DFT results

| Crystal | Space group | Case | Method | Remark | Mean separation ⟨d⟩ between molybdenum and its 14 closest neighbors [Å] | Mean separation ⟨d⟩ between tungsten and its 14 closest neighbors [Å] |
|---|---|---|---|---|---|---|
| ordered Mo0.5W0.5Fe3 | C2/m | m/n superlattice, m = 2, n = 2 | r2SCAN | doubtful | 2.716 | 2.716 |